Simulation summary

ZB InP, Cd-O pair (CdIn–OP), charge 0, C3v symmetry by PBEsol at r²SCAN's lattice (remark: the structure may be metastable in r2SCAN) => mean O–In distance over 3 neighbors of the defect O atom in a 64-site cell with one k-point 2.207 Å